1. amorphous SiO2 with 4.1 OH per nm², etch step (*O)3SiF + HF(g) + H2O(g) → (*O)2SiF2 + *OH + H2O(g) (HF breaking the Si-O back bond, with H2O as the proton's relay), at a site where one Si atom starts bonded to F at 1.59, O at 1.60, O at 1.62, O at 1.63 Å, 1.45 nm² cell: ωB97M-V//r²SCAN+rVV10 (remark: not checked against measurements; a better way to the gas may need less; one patch of a glass that a learned potential made; one site of one small amorphous model; the reference surface relaxed to a lower form; the surface is metastable, as it has a lower form) desorption energy of the product molecule 0.58 eV